Computed values

[DFT (r2SCAN)] (100) Ge4 In1 Ni2 Tm4 surface (space group C2/m), terminated by a half layer of In, with Ge beneath: surface energy γ = 1.27 J/m2
[r2SCAN+rVV10] (011) Br7 P1 surface (space group Pnma), Br-terminated, with 2 Br beneath: surface energy γ = 0.14 J/m2
[DFT (r2SCAN)] (001) Co4 Ga3 Ge1 surface (space group P4/mmm), terminated by a half layer of Ge, with Co beneath: surface energy γ = 1.44 J/m2
[DFT (r2SCAN)] Na2Zn(OH)4 (space group P21/c), (010) surface, ending in H over O, OH2, Na and OH: surface energy γ = 0.47 J/m2
[DFT (r2SCAN)] (100) Co16 Nb6 Si7 surface (space group Fm-3m), terminated by a half layer of Si, with Nb beneath: surface energy γ = 2.97 J/m2
[DFT (r2SCAN)] (114) In3 Rh4 Ti1 surface (space group I4/mmm), In3 Rh4 Ti1-terminated, with In3 Rh4 Ti1 beneath: surface energy γ = 1.39 J/m2
[DFT (r2SCAN)] Ti6ON2 (space group P-31m), (10-10) surface, ending in half a plane of Ti2O over Ti2N: surface energy γ = 2.45 J/m2
[DFT (r2SCAN)] (111) Al2 Ba1 surface (space group Fd-3m), terminated by a half layer of Al, with Ba beneath: surface energy γ = 0.48 J/m2
[DFT (r2SCAN)] (001) alpha-Mg2V2O7 surface (space group P2_1/c), terminated by O (out of MgVO), with a half layer of O, MgV (out of MgVO) and O beneath: surface energy γ = 0.82 J/m2
[r2SCAN+rVV10] (101) As2 O1 Sr4 surface (space group I4/mmm), terminated by a half layer of SrO, with Sr beneath: surface energy γ = 0.78 J/m2
[DFT (r2SCAN)] (110) Ba2 Ca1 O6 Se1 surface (space group Fm-3m), terminated by 2 O, with Ba2CaSeO2 beneath: surface energy γ = 1.20 J/m2
[r2SCAN+rVV10] As2Te2S (space group R-3m), (10-17) surface, ending in Te over As: surface energy γ = 0.26 J/m2